the gas-phase reaction MoBr4 + H2O2 → Mo(OOH)Br3 + HBr was studied in PW6B95-D3(BJ)//ωB97X-D3(BJ) (remark: the same calculation in ωB97M-V missed its lab check on transition metals' reaction enthalpies), where its reaction enthalpy ΔHr (298 K) equals 10.9 kJ/mol.